Calculated properties

According to r2SCAN, ClO2PuSr (#11) has an electron density of states mass of 6.8 m_e, an effective density of conduction states at 300 K of 4.4e+20 per cm³, a distance to the next conduction band of its spin of 0.20 eV, a distance to the conduction bottom of the other spin of 0.43 eV, a hole mass of 48 m_e and a hole density of states mass of 21 m_e.
According to r²SCAN+U, O6PuRa2U (#225) has an electron density of states mass of 1.8 m_e, an effective density of conduction states at 300 K of 6e+19 per cm³, a distance to the next conduction band of its spin of 0.00 eV, a distance to the conduction bottom of the other spin of 0.68 eV, a hole density of states mass of 30 m_e and an effective density of valence states at 300 K of 4.1e+21 per cm³.